Task: estimate the r2SCAN shifted to the HSE06 gap result for ordered Ga0.25Al1.75O3 (R-3).
Answer: refractive index at 589 nm (E ⊥ c) 1.75 and refractive index for 589 nm light polarised parallel to the c-axis 1.74

Q: What does r2SCAN+rVV10 give for Rb2PuI2Br4 (C2/m)?
A: The me* at 21° from the ab-plane normal is 5.8 m₀ and the electron effective mass along [010] is 17 m₀.

Q: What does r2SCAN+rVV10 give for Ba4RhCuZn2 (P-6m2)?
A: The enthalpy of formation is -0.21 eV per atom.

Task: estimate the r2SCAN+rVV10 result for Cs4Rb3AgCl8 (C2/m).
Answer: energy separation between the two highest valence bands 0.28 eV

Task: estimate the r2SCAN+rVV10 result for XeF2 (I4/mmm).
Answer: band-gap shift per unit pressure -172 meV/GPa, calculated volume deformation potential of the band gap aV 2.84 eV, calculated dE_g^dir/d ln V 2.98 eV and bulk modulus 16.5 GPa
In experiments on it, the bulk modulus is 9.8 GPa (solid, 298 K).

Q: What does r2SCAN+rVV10 shifted to the HSE06 gap give for TlGeICl2 (Cm)?
A: The calculated blueshift of the absorption onset from the bandgap is 0.02 eV, the direct optical absorption onset E_onset at 10 μm⁻¹ is 2.08 eV and the ideal solar cell efficiency for a 0.5 μm thick absorber with direct absorption only is 32.4 %.

Task: estimate the r2SCAN+rVV10 result for Ba2InGaS5 (Cmc21).
Answer: band-gap shift per unit pressure -1.5 meV/GPa, calculated volume deformation potential of the band gap aV 0.07 eV, calculated dE_g^dir/d ln V -0.35 eV and bulk modulus 48.0 GPa

Q: What does DFT-r2SCAN give for HfZrTiNi4As4 (Pm)?
A: The elastic stiffness constant C44 is 78.7 GPa, the elastic stiffness constant C55 is 62.4 GPa, the elastic stiffness constant C66 is 74.7 GPa, the elastic stiffness constant C15 is -4.0 GPa, the elastic stiffness constant C25 is -4.6 GPa and the elastic stiffness constant C35 is -11.0 GPa.

Task: estimate the r2SCAN+rVV10 result for Ag3TaBr2Cl6 (C2/m).
Answer: me* 2.40 m₀

Task: estimate the DFT-r2SCAN result for Ru2ZrGa (P4/mmm).
Answer: Fermi-level DOS projected onto Ru 4d orbitals (per eV per Ru atom) 0.51, Fermi-level DOS projected onto Zr 4d orbitals (per eV per Zr atom) 0.36, Fermi-level DOS projected onto Ga 4s orbitals (per eV per Ga atom) 0.015 and Fermi-level DOS projected onto Ga 4p orbitals (per eV per Ga atom) 0.22

Q: What does DFT-r2SCAN give for GaRh5S8 (F-43m)?
A: The net magnetization is 0.14 μ_B/atom.

Task: estimate the r2SCAN with spin–orbit coupling result for C15H13F2NO4 (P-1).
Answer: valence-band spin-splitting energy 0.00 meV, valence-band spin-splitting constant 0.00 eV Å, CB spin splitting 0.00 meV and linear spin-splitting coefficient of the conduction band 0.00 eV Å

Q: What does DFT-r2SCAN give for LaRhH2 (P4/mmm)?
A: The electron occupation of the 1s subshell per hydrogen atom is 1.1 and the centre of gravity of the occupied H 1s states with respect to the Fermi energy is -6.41 eV.

Task: estimate the DFT-r2SCAN result for SrAlSi (P63/mmc).
Answer: distance between the nearest aluminum and silicon atoms 2.46 Å, distance between the nearest strontium and aluminum atoms 3.38 Å and distance between the nearest strontium and silicon atoms 3.38 Å

Task: estimate the DFT-HSE06 result for V2Ru3Si2 (R3m).
Answer: calculated smallest direct band-gap energy Eg,dir 1.40 eV, calculated E_gap with SO coupling 0.74 eV and calculated direct band gap with SOC 1.37 eV

Q: What does DFT-r2SCAN give for CuS (P63mc)?
A: The avg. Bader charge (Cu) is 0.66 e and the avg. Bader charge (S) is -0.66 e.